When tetragonal AgGa$_{5}$Sn (P4/mmm, no. 123) is calculated with r2SCAN, the reflectance (450 nm) is 84 %, the reflectance (550 nm) is 84 %, the reflectance (633 nm) is 84 % and the reflectance (650 nm) is 85 %.
We ran r2SCAN on Hf$_{2}$CS MAX phase and found that its reflectance (450 nm) is 41 %, its reflectance (550 nm) is 45 %, its reflectance (633 nm) is 55 % and its reflectance (650 nm) is 57 %.
We ran r2SCAN+rVV10 on Ba6Se3SCl2 (C2/m) and found that its reflectance (450 nm) is 9 %, its reflectance (550 nm) is 4 %, its reflectance (633 nm) is 1 % and its reflectance (650 nm) is 1 %.
When tetragonal MgHf$_{2}$Ru$_{5}$B$_{2}$ (P4/mbm, no. 127) is calculated with r2SCAN, the reflectance (450 nm) is 45 %, the reflectance (550 nm) is 45 %, the reflectance (633 nm) is 45 % and the reflectance (650 nm) is 45 %.
When orthorhombic Ir$_{3}$Zn (Imm2, no. 44) is calculated with r2SCAN, the reflectance (450 nm) is 63 %, the reflectance (550 nm) is 62 %, the reflectance (633 nm) is 66 % and the reflectance (650 nm) is 66 %.
We ran r2SCAN on BaMgZn2Ge2 (P-3m1) and found that its reflectance (450 nm) is 54 %, its reflectance (550 nm) is 52 %, its reflectance (633 nm) is 49 % and its reflectance (650 nm) is 48 %.
We ran r2SCAN on Sc6Ni2Ag (Immm) and found that its reflectance (450 nm) is 49 %, its reflectance (550 nm) is 52 %, its reflectance (633 nm) is 52 % and its reflectance (650 nm) is 53 %.
When Ti3TcZn2 (P4/mmm) is calculated with r2SCAN, the reflectance (450 nm) is 53 %, the reflectance (550 nm) is 55 %, the reflectance (633 nm) is 52 % and the reflectance (650 nm) is 51 %.
When Cu6Zn5Al (Cmmm) is calculated with r2SCAN, the reflectance (450 nm) is 51 %, the reflectance (550 nm) is 26 %, the reflectance (633 nm) is 88 % and the reflectance (650 nm) is 91 %.
When cubic ScPd$_{2}$Cu (Fm$\bar{3}$m, no. 225) is calculated with r2SCAN, the reflectance (450 nm) is 45 %, the reflectance (550 nm) is 46 %, the reflectance (633 nm) is 41 % and the reflectance (650 nm) is 40 %.
We ran r2SCAN on tetragonal Ca$_{3}$InGa$_{2}$ (P4/mmm, no. 123) and found that its reflectance (450 nm) is 53 %, its reflectance (550 nm) is 64 %, its reflectance (633 nm) is 70 % and its reflectance (650 nm) is 70 %.
When tetragonal PdGa$_{4}$ (P$\bar{4}$2$_{1}$c, no. 114) is calculated with r2SCAN, the reflectance (450 nm) is 72 %, the reflectance (550 nm) is 73 %, the reflectance (633 nm) is 75 % and the reflectance (650 nm) is 75 %.
We ran r2SCAN on hexagonal ZnGa$_{11}$ (P6/mmm, no. 191) and found that its reflectance (450 nm) is 94 %, its reflectance (550 nm) is 94 %, its reflectance (633 nm) is 94 % and its reflectance (650 nm) is 94 %.
We ran r2SCAN on orthorhombic MgAgZn (Imma, no. 74) and found that its reflectance (450 nm) is 68 %, its reflectance (550 nm) is 70 %, its reflectance (633 nm) is 76 % and its reflectance (650 nm) is 76 %.
We ran r2SCAN on tetragonal Ca$_{2}$NiPdN (P4/mmm, no. 123) and found that its reflectance (450 nm) is 55 %, its reflectance (550 nm) is 53 %, its reflectance (633 nm) is 55 % and its reflectance (650 nm) is 55 %.
We ran r2SCAN on tetragonal Sc$_{3}$NbRu$_{4}$ (I4/mmm, no. 139) and found that its reflectance (450 nm) is 50 %, its reflectance (550 nm) is 51 %, its reflectance (633 nm) is 54 % and its reflectance (650 nm) is 54 %.